First-principles data

The reaction [C2H3O2]* + MoO2Cl2 → Cl* + [C2H3O2]MoO2Cl at a full inhibitor layer of acetic acid (bound by AcOH + OH* → C2H3O2* + H2O; 3.4 per nm²) on amorphous SiO$_2$ film surface with an areal OH density of 4.1/nm² (1.45 nm² periodic slab, gas held at 10 Pa) was studied in transition-state theory on r2SCAN+rVV10 (remark: not checked against measurements; a higher saddle may lie on the way; an unconfirmed saddle; one patch of a glass that a learned potential made; the by-product is still bonded; the slab has a lower form; with estimated vibrations), where its log10 of the site-normalized net reaction rate in s⁻¹ at 250 °C, with competing channels neglected equals -7.9, its log10 of the site-normalized net reaction rate in s⁻¹ at 400 °C, with competing channels neglected equals -6.4 and its log10 of the site-normalized net reaction rate in s⁻¹ at 550 °C, with competing channels neglected equals -5.3.

Within transition-state theory on HSE06-D3(BJ)//r2SCAN+rVV10, the reaction N-H* + Mo(NMe2)4 → N-Mo(NMe2)3* + HNMe2 (Mo(NMe2)4 = tetrakis(dimethylamido)molybdenum) at a full inhibitor layer of acetylacetone (enol) (bound by Hacac + NH2* → C5H7O2* + NH3; 3.4 per nm²) on amorphous Si$_3$N$_4$, surface groups: 4.3 NH$_2$/nm² + 4.3 NH/nm² (1.16 nm² periodic slab, gas held at 10 Pa) (remark: not checked against measurements; from a constrained structure, not a true saddle; its edge-sharing tetrahedra may be unusually reactive; its electronic state is in doubt; one patch of a glass that a learned potential made; the final products' energy is unknown; the slab has a lower form; with estimated vibrations) is found to have a log10 of the site-normalized net reaction rate in s⁻¹ at 150 °C, with competing channels neglected of -86.1, a log10 of the site-normalized net reaction rate in s⁻¹ at 250 °C, with competing channels neglected of -70.2 and a log10 of the site-normalized net reaction rate in s⁻¹ at 350 °C, with competing channels neglected of -59.4.